Simulation summary

| Formula | Symmetry | System | Functional | Remark | Result |
|---|---|---|---|---|---|
| amorphous In-Zn mixed oxide with a molar In-to-Zn ratio of 1:2 | - | Zn atom (bonded to 4 O; 3.11 Å from the defect) at interstitial H (charge -1; as H on metal; nearest metals Zn at 1.6 Å, In at 2.2 Å, Zn at 2.4 Å, In at 3.1 Å and Zn at 3.1 Å) | r2SCAN | not checked against measurements; a learned potential made the glass; usually not the lowest form at this charge; without the cell's charged background, about 0.2 eV higher per unit of positive charge; with the core hole its sign may differ | initial-state contribution to the Zn 1s binding energy shift from the average over Zn atoms in the defect-free film 0.19 eV; initial-state zinc 1s core-electron binding energy minus that of the same atom without the defect 0.05 eV |
| initially bare ZrN(100), after adsorbing 9.5 H per nm² | - | removal of one surface atom as Zr(g), 0.84 nm² cell | RPBE//r²SCAN+rVV10 | not checked against measurements; an upper bound | E_removal (easiest site found, any ligands from the surface) 9.51 eV |
| baddeleyite (O₂Zr) | - | gold-on-zirconium substitution, total magnetic moment 1 μB for q = -2 and 0 μB for q = -3, metastable configuration at q = -3 | HSE06 | the host also self-traps holes; from an extrapolated curve; such barriers missed their lab check, and real ones can be far lower | Eb,p (classical, CC diagram, q = -3 before capture) 1.36 eV |
| amorphous Ga-Zn mixed oxide with a molar Ga-to-Zn ratio of 1:2 | - | O atom (neighbours Ga at 1.86 Å (which has 4 O), Zn at 1.88 Å (4 O), Zn at 2.00 Å (4 O)), pristine, quenched model 2, 1 eV broadening, energies calibrated against the measured ZnO peak | r²SCAN with a full core hole | such values missed their lab check; a learned potential made the glass | E_onset (O K-edge, σ = 0.25 Mb) 532.14 eV; normalized first moment of the O K-edge XAS spectrum over 528–548 eV 538.59 eV; O K-edge NEXAFS peak position (1st of 2) 536.3 eV; hν at the 2nd of 2 O K-edge absorption maxima 543.4 eV |
| amorphous SiO₂ surface with OSiMe3 and OH densities of 2.1 and 2.1 nm⁻², respectively | - | C atom (in CO; bonded to O, and to C and Si of the surface) of reacted CO (turned into C2H3O (with CH3 from the slab, on Si)), surface concentration Γ = 0.69 nm⁻² | r²SCAN+rVV10 | one small patch, and a learned potential made the glass; the surface is metastable, as it has a lower form; other products may be lower | d(C–O) 1.22 Å; carbon–carbon bond length to the surface 1.50 Å; adsorbate–surface C–Si bond length 1.92 Å; height z (z = 0 at the top heavy atom of the adsorbate-free surface) -0.3 Å |
| splitting of Hf(HCl)(NH)Cl₂* into Hf(NH)Cl₂* + HCl* on the mixed hafnium/nitrogen-terminated HfN(100) surface | - | - | rev-vdW-DF2 | freeing the products takes more than this barrier; a reactant or product has no intact minimum; further bonds break past the saddle | length of the breaking Hf-Cl bond in the transition state 3.74 Å; abs(ν_imag) at the TS, rigid slab 57 1/cm; q_Bader(ads) at the TS -0.72 e; ΔZPE‡ (forward) 0.01 eV |
| H₁₂Si₁₀₈ model of a-Si:H with 10% H | - | reaction Si-H + H2S → Si-SH + H2 of one molecule with one Si-H bond, one 1.5 Å bond taken as representative, with the attacked Si bonded to 1 H and 3 Si and the leaving H bonded to 1 Si | transition-state theory on r²SCAN+rVV10 | not checked against measurements; a learned potential made the glass; other bonds change too; some cells of the glass have a lower form; may be several orders of magnitude too high; no tunnelling or back reaction | log10 per-bond rate (s⁻¹, equilibrated with 1 bar of gas, 25 °C) -27.0 |
| a single Fe adatom at an A step (with a square microfacet) of Os(0001) | - | - | PBEsol | the same calculation in r2SCAN+rVV10 missed its lab check on barriers | diffusion barrier for hops on the terrace above the step 0.364 eV; activation energy for adatom hopping along the foot of the step 1.008 eV; step-down diffusion barrier via the hopping mechanism, relative to the upper-edge site 0.622 eV; Ehrlich–Schwoebel barrier for hopping (step-descent saddle energy minus terrace saddle energy) 0.286 eV |
| clean AlSb (110) | - | reaction H2S(g) → SH* + H* (dissociative adsorption; SH goes to the Al atom and H to the Sb atom) at two bonded surface atoms (bare Al and bare Sb), cell cross-section 1.61 nm² parallel to the surface | r²SCAN+rVV10 | not checked against measurements | adsorption energy of the reactant before it reacts (negative values mean binding) -0.99 eV; reaction energy relative to the separated reactants -0.81 eV |
| gas-phase oxidative addition of HCl at Ir(hfac)(CO) to form IrH(hfac)Cl(CO) | - | hfac: hexafluoroacetylacetonate | ωB97X-D3(BJ) | - | ΔSr(T = 298 K, P = 1 bar) -143.4 J/(mol K); ZPE contribution to the enthalpy of reaction 8.8 kJ mol⁻¹ |
| amorphous In-Ga mixed oxide with a molar In-to-Ga ratio of 1:5 | - | O atom (bonded to 3 Ga at 1.81 to 1.95 Å), quenched structure 3, no defects | r²SCAN with semicore states | such values missed their lab check; a learned potential made the glass | electric quadrupole coupling constant C_Q of the O-17 nucleus 5.77 MHz |
| bare Rh(111) | - | ordered monolayer of the phosphonic acid C11H25O3P (R-PO(OH)2 → RPO3H* + ½ H2, R = undecyl), 3.22 molecules per nm², 1 per cell | BEEF-vdW on rev-vdW-DF2 geometries | not checked against measurements | ΔE_rxn per molecule (vs uncoated surface + gas, negative if favourable) -1.76 eV; work function Φ of the uncoated substrate 5.37 eV |
| intermediate formed when WBr₅ undergoes gas-phase ligand exchange with AlI₃ to yield WBr₄I and AlBrI₂ | - | multiplicity 2, with the old bond retained and the new bond formed | PW6B95-D3(BJ)//ωB97X-D3(BJ) | not checked against measurements; strong spin-orbit coupling is left out | 298 K enthalpy referenced to the isolated reactants -109.2 kJ mol⁻¹ |
| Si(111), with one F on each top Si atom | - | etch step (*Si)SiF3 + Cl2(g) → *SiCl + SiClF3(g) (Cl2 breaking the last Si-Si back bond; once the site has reacted with 2 F2), 1.15 nm² cell | HSE06-D3(BJ)//r²SCAN+rVV10 | an adsorbed atom starts beneath the surface; its k-points omit Γ, so the gap may be too wide; may include the relief of strain in an etched pit | computed thin-slab band gap including surface states after the reaction step and removal of any gaseous product 1.93 eV; highest occupied eigenvalue of the reacted slab, referenced to the vacuum level, with no gas-phase products present -7.23 eV; slab LUMO energy vs. vacuum after reaction, with any gas-phase product removed -5.30 eV |
| wurtzite BeO | No. 186 | hydrogen at an interstitial site neighboring an oxygen monovacancy, in the q = -3 charge state | r2SCAN | such values missed their lab check | O 1s binding energy shift relative to defect-free bulk in the initial-state approximation (single atom 4.0 Å from the defect centre) -2.86 eV |
| gaseous GeH3(NHMe) | - | name: (methylamino)germane | G0W0@ωB97X-D3(BJ)//ωB97X-D3(BJ) | - | binding energy of occupied level 1 counted down from the HOMO, degenerate levels counted once 9.2 eV; binding energy of occupied level 2 counted down from the HOMO, degenerate levels counted once 12.1 eV; binding energy of occupied level 3 counted down from the HOMO, degenerate levels counted once 12.4 eV; binding energy of occupied level 4 counted down from the HOMO, degenerate levels counted once 12.6 eV; binding energy of occupied level 5 counted down from the HOMO, degenerate levels counted once 14.3 eV; binding energy of occupied level 6 counted down from the HOMO, degenerate levels counted once 15.0 eV |